HSE run on alpha-quartz silica, Pt interstitial (Ptᵢ), Δμi = 0 for all elements, relative to the elemental phases (remark: a lower state may be missing; a hybrid suits this metal reservoir poorly; not checked against measurements) finished: E_f(q = +2, EF = E_VBM) = -0.70 eV